{"formula": "ordered Mg0.5Hg0.5Te", "sg": "R3m", "xc": "strained cells' levels (r2SCAN, without spin-orbit coupling)", "deformation potential E_def of the valence band [eV]": 1.8}
{"formula": "chalcopyrite zinc germanium phosphide", "sg": "I-42d", "xc": "strained cells' levels (r2SCAN, without spin-orbit coupling)", "deformation potential E_def of the valence band [eV]": 2.0}
{"formula": "MgZnS2", "sg": "P-4m2", "xc": "strained cells' levels (r2SCAN, without spin-orbit coupling)", "deformation potential E_def of the valence band [eV]": 1.9}
{"formula": "Ca3SnF2", "sg": "Pnma", "case": "temperature: 600, bands: hse06, carriers: holes, doping: 19", "xc": "strained cells' levels (r2SCAN, without spin-orbit coupling)", "deformation potential E_def of the valence band [eV]": 2.5}
{"formula": "ordered BeTe0.75Se0.25", "sg": "P-4m2", "xc": "strained cells' levels (r2SCAN, without spin-orbit coupling)", "deformation potential E_def of the valence band [eV]": 3.2}
{"formula": "BaMg2Sb2", "sg": "P-3m1", "xc": "strained cells' levels (r2SCAN, without spin-orbit coupling)", "deformation potential E_def of the valence band [eV]": 2.7}
{"formula": "orthorhombic distrontium germanide", "xc": "strained cells' levels (r2SCAN, without spin-orbit coupling)", "deformation potential E_def of the valence band [eV]": 2.9}
{"formula": "BaInGeH", "sg": "P3m1", "xc": "strained cells' levels (r2SCAN, without spin-orbit coupling)", "deformation potential E_def of the valence band [eV]": 2.9}
{"formula": "LaAgOTe", "sg": "P4/nmm", "case": "temperature: 900, bands: hse06, carriers: holes, doping: 19", "xc": "strained cells' levels (r2SCAN, without spin-orbit coupling)", "deformation potential E_def of the valence band [eV]": 2.7}
{"formula": "Ge3TeSe2", "sg": "P3m1", "xc": "strained cells' levels (r2SCAN, without spin-orbit coupling)", "deformation potential E_def of the valence band [eV]": 3.8}
{"formula": "InGeSe", "sg": "R-3m", "xc": "strained cells' levels (r2SCAN, without spin-orbit coupling)", "deformation potential E_def of the valence band [eV]": 2.6}
{"formula": "Sr2Ti3O8", "sg": "C2/m", "xc": "strained cells' levels (r2SCAN, without spin-orbit coupling)", "deformation potential E_def of the valence band [eV]": 2.1}
{"formula": "LiCuO", "sg": "I4/mmm", "xc": "strained cells' levels (r2SCAN, without spin-orbit coupling)", "deformation potential E_def of the valence band [eV]": 0.6}
{"formula": "HgZn4S5", "sg": "R3m", "xc": "strained cells' levels (r2SCAN, without spin-orbit coupling)", "deformation potential E_def of the valence band [eV]": 2.8}
{"formula": "Al2Te2Se", "sg": "Cc", "xc": "strained cells' levels (r2SCAN, without spin-orbit coupling)", "deformation potential E_def of the valence band [eV]": 1.4}
{"formula": "ordered Mg0.75Cd0.25Se", "sg": "P-43m", "xc": "strained cells' levels (r2SCAN, without spin-orbit coupling)", "deformation potential E_def of the valence band [eV]": 1.2}
{"formula": "RbPSe3", "sg": "P3121", "xc": "strained cells' levels (r2SCAN, without spin-orbit coupling)", "deformation potential E_def of the valence band [eV]": 1.1}
{"formula": "Ba11(CN2)2N6", "sg": "Pnn2", "case": "temperature: 900, bands: hse06, carriers: holes, doping: 19", "xc": "strained cells' levels (r2SCAN, without spin-orbit coupling)", "deformation potential E_def of the valence band [eV]": 0.8}
{"formula": "CuCdGaS3", "sg": "Cm", "xc": "strained cells' levels (r2SCAN, without spin-orbit coupling)", "deformation potential E_def of the valence band [eV]": 1.4}
{"formula": "AlSiTe", "sg": "R-3m", "xc": "strained cells' levels (r2SCAN, without spin-orbit coupling)", "deformation potential E_def of the valence band [eV]": 3.9}
{"formula": "zinc-blende Ge0.5Si0.5", "sg": "F-43m", "xc": "strained cells' levels (r2SCAN, without spin-orbit coupling)", "deformation potential E_def of the valence band [eV]": 3.5}
{"formula": "CdSiSb2", "sg": "I-42d", "xc": "strained cells' levels (r2SCAN, without spin-orbit coupling)", "deformation potential E_def of the valence band [eV]": 1.3}
{"formula": "Cu2CdGeSe3S", "sg": "Cm", "xc": "strained cells' levels (r2SCAN, without spin-orbit coupling)", "deformation potential E_def of the valence band [eV]": 1.9}
{"formula": "ordered Sr0.5Ca0.5O2", "sg": "C2", "xc": "strained cells' levels (r2SCAN, without spin-orbit coupling)", "deformation potential E_def of the valence band [eV]": 1.5}